First-principles data

crystal  system  theory  remark  result
one sulfur atom introduced into the amorphous Ti37Al27C36 structure  in one cell, at the most stable site, with nearby atoms Al 2.32, Ti 2.34, Ti 2.40, Ti 2.52, Ti 2.59 Å away, without zero-point energy  r2SCAN  not checked against measurements; a site's energy may be too low, if the glass itself settled; a cell of the glass isn't fully settled; a most stable site has a host atom moved to another place, and a lower one may have been missed; a learned potential made the glass  solution energy per atom at the energetically most favourable site, relative to spin-triplet S2(g) -2.65 eV
one carbon atom introduced into the amorphous W4N structure  averaged over supercells, no ZPE correction  PBEsol on rescaled r2SCAN geometries  not checked against measurements; the glass itself settled at a site, which makes this unsure; a cell of the glass isn't fully settled; a most stable site has a host atom moved to another place, and a lower one may have been missed; a learned potential made the glass  dissolution energy at the most stable site, per atom, with diamond as reference -0.93 eV
one argon atom introduced into the amorphous Ru50Ta50 structure  in one cell, at the most stable site, with nearby atoms Ta 2.55, Ru 2.63, Ta 2.64, Ta 2.76, Ru 2.89, Ta 2.90, Ta 3.24 Å away, without zero-point energy  r2SCAN  not checked against measurements; a most stable site has a host atom moved to another place, and a lower one may have been missed; a learned potential made the glass  minimum solution energy per Ar atom, referenced to gaseous Ar 6.40 eV
an extra F atom in amorphous Ta50Si20N30  in one cell, at the most stable site, with nearby atoms Ta 2.14, Ta 2.17, Ta 2.20 Å away, without zero-point energy  PBEsol on rescaled r2SCAN geometries  not checked against measurements; the glass itself settled at a site, which makes this unsure; a most stable site has a host atom moved to another place, and a lower one may have been missed; a learned potential made the glass  incorporation energy per atom at the most stable site (F2 gas reference) -3.06 eV